Computed values

Compound & Symmetry & Case & expt. & Functional & Remark & Result \\
\hline
CuPt-ordered In$_{0.5}$Ga$_{0.5}$As & - & neutral indium-on-arsenic antisite (InAs) (next to 1 Ga and 3 In), 28 atoms/cell & - & PBEsol & - & mean outward shift of the defect site's first shell of neighbours 0.101 Å; largest shift of a host atom 0.214 Å \\
(11-20) hexagonal lanthanum oxysulfide surface & - & film thickness 6.0 Å & - & PBEsol & - & ionization potential 4.0 eV \\
NiCuSi & F-43m, #216 & - & - & PBEsol & - & volume 13 Å³ per atom \\
InGa3As2Sb2 & P3m1 & - & - & PET-MAD-S 1.6 (machine-learned potential) & - & shear modulus (Hill average) 29.08 GPa; Young's modulus (Hill average) 73.60 GPa; elastic constant C11 90.26 GPa; elastic constant C12 33.80 GPa; elastic constant C13 26.51 GPa; elastic constant C33 118.5 GPa \\
ZrTiHf4S12 & - & sheet & - & HSE06 & - & electron affinity 5.3 eV \\
hawleyite (cadmium(II) sulfide) & - & (110) surface plane, film thickness 10.3 Å & bulk CdS (cubic, F-43m): band gap 2.5 eV (298 K) & LDA & - & theoretical smallest direct gap 1.695 eV \\
InGa2P2As & Cm & (010) surface, 6.0 Å film & - & HSE06@PBE & - & theoretical smallest direct gap 1.587 eV \\
WSTe & P-6m2, #187 & neutral tungsten-on-tellurium antisite (WTe) (site 2 of 2), 36-atom supercell, referenced to the pure elements & - & r2SCAN & doubtful: it includes the strain energy of another functional's geometry & defect formation energy 3.8 eV \\
2H-WTe2 & P63/mmc & sheet, 2 layers & - & PBE+rVV10L & - & electron affinity 3.7 eV \\
(100) C54-titanium disilicide surface & - & film thickness 3.6 Å & - & PBE & - & surface energy 1.9 J/m² \\
3R-niobium disulphide & - & ultrathin sheet, 2 layers thick & - & PBE+D3(BJ) & doubtful: the result may have an error that comes from the set-up or the analysis & work function 6.1 eV \\
(0001) rhombohedral indium sesquioxide surface & - & film thickness 9.8 Å & bulk In2O3 (cubic, Ia-3): band gap 2.8 eV (direct) & PBE0@PBE & - & theoretical smallest direct gap 3.348 eV \\
ordered Hf$_{0.5}$Zr$_{0.5}$SeTe & Pm, #6 & ultrathin sheet, 2 layers thick & - & PBEsol & - & density of states within about 0.2 eV of the Fermi level 0.204 states/eV per atom \\
ordered W$_{0.5}$Mo$_{0.5}$Se$_{2}$ & - & ultrathin sheet & - & PBEsol & - & electron affinity 3.7 eV \\
Na & Pm-3n & (001) surface, 4.1 Å film & Na (Im-3m): work function 2.7 eV (polycrystal, preferred literature value) & PBE & - & work function 2.6 eV \\
ordered GaP$_{0.2}$As$_{0.8}$ & Cm, #8 & silicon substituting for arsenic (SiAs) (site 1 of 2), 1/12 substitution & - & WC & doubtful: it includes the strain energy of another functional's geometry & substitution energy 1.3 eV \\